Calculated properties

Crystal, Symmetry, System, Theory, Remark, Result, experiment
Ba2O7Ra2, P4/nmm, (001) face, r2SCAN+rVV10, from the mean of two faces 0.5 eV apart, semilocal electron affinity 1.46 eV; semilocal ionisation energy 3.59 eV, -
alpha-O8V2Zn3, -, (110) face, r²SCAN, -, surface energy 0.78 J/m2, -
BaSr3Ga2Nb2O12, Ibam, (021) surface, r²SCAN, -, surface energy 1.25 J/m2, -
C4Hf9N6, Cmcm, He_{i} defect, r²SCAN, -, binding energy of one added He atom -2.39 eV; volume that one added He atom takes up 10.1 Å³; change of the cell's net moment with one He atom added 0.00 μB, -
MgN2Ta, R-3m, (10-17) face, r²SCAN, -, work function 3.20 eV, -
Al2O6SrTh, R32, -, TASK, -, theoretical band gap 5.34 eV, -
ordered YTe0.5Se0.5, R3m, -, GGA-PBEsol, -, shear modulus 43 GPa; Young's modulus 109 GPa, -
Cd3I5, P-3m1, -, r2SCAN+rVV10, -, shear modulus 9 GPa; Young's modulus 23 GPa, -
Bi2O3, P21212, -, r²SCAN, -, density 8.57 g/cm³; energy above competing phases 33 meV/atom; cohesive energy 3.87 eV/atom, "Bi2O3 (P21/c): cohesive energy 1735.6 kJ/mol (298 K, standard enthalpy of atomisation); Bi2O3 (α (bismite), P21/c): density 9.371 g/cm³ (X-ray)"
Al2Nb3Si2U2, Pnma, -, r²SCAN, -, density 8.46 g/cm³; energy above competing phases 129 meV/atom; cohesive energy 5.59 eV/atom; states at Fermi level 0.62 per eV per atom, -
IrNi2Pt2, I4mm, -, r²SCAN, -, largest atomic moment 0.97 μB; magnetisation 0.00 T; size of the spin polarisation at Fermi level 0.00 %; lead of parallel spins over the best other order -18 meV per magnetic atom, -
Co5Si3, Pbam, -, r²SCAN, -, largest atomic moment 1.15 μB; magnetisation 0.00 T; size of the spin polarisation at Fermi level 0.00 %; lead of parallel spins over the best other order -12 meV per magnetic atom, -
RaAg2GeS4, I-42m, -, HSE, -, energy of formation -0.88 eV/atom, -
K2MoO4, Fd-3m, -, r2SCAN+rVV10, -, theoretical least direct gap 5.07 eV, -
Ge3Ta4O16, I-43m, -, HSE, -, theoretical band gap 6.01 eV, -
BiNb2S4, R-3m, -, r2SCAN+rVV10, -, energy of formation -1.09 eV/atom, -
Rh3Ge, Pm-3m, -, r2SCAN+rVV10, -, theoretical band gap 0.00 eV, -
Ca15SnC16N32, R3m, -, "a learned potential, harmonic, on a structure that the potential relaxed and DFT didn't", -, "lowest optical phonon at Γ (negative if imaginary) by a learned potential 43 cm⁻¹; highest phonon at Γ without the LO shift by a learned potential 2115 cm⁻¹; lowest phonon among the waves that double the cell (negative if imaginary) by a learned potential 28 cm⁻¹; most imaginary phonon (negative, or 0 if there is none) by a learned potential 0 cm⁻¹; top of the phonon spectrum by a learned potential 2252 cm⁻¹; mean phonon frequency by a learned potential 547 cm⁻¹", -
Bi4S12Si3, I-43d, -, r2SCAN+rVV10, -, volume 24.6 Å³/atom, -
Al13MgNaTe20, P1, (1-10) face, r2SCAN+rVV10, -, surface energy 0.32 J/m2, -
Ba2Nb5O9, P4/mmm, -, r²SCAN, -, density 6.86 g/cm³; energy above competing phases -11 meV/atom; cohesive energy 6.68 eV/atom; states at Fermi level 0.14 per eV per atom, -
Co16Fe7LiPSn7, R3m, -, r²SCAN, -, volume 12.9 Å³/atom, -
AsBa4LaS16Sr12, P-1, -, r2SCAN+rVV10, -, energy of formation -2.41 eV/atom, -
C15 TiFe2, Fd-3m, -, r²SCAN, -, net moment 1.13 μB/atom, -